Simulation summary

## Ta5Nb3 (space group P4/mmm)
MS-PBEl results
theoretical bandgap: 0.00 eV

## MgPtPd2 (space group P4/mmm), -1% biaxial strain in the (001) plane
HSE12s results
DOS near EF (about ±0.2 eV): 0.619 states/eV per atom
mean magnitude of the group velocity on the Fermi surface: 5.108 10⁵ m/s
energy relative to the unstrained structure: 1.151 meV/atom
average in-plane stress (tensile positive): -1.354 GPa

## PdPtSi (space group F-43m, No. 216)
PET-OMAD-S (machine-learned potential) results
incompressibility: 197 GPa

## CaRuO4 (space group I41/a)
r2SCAN meta-GGA results
E_form: -1.80 eV per atom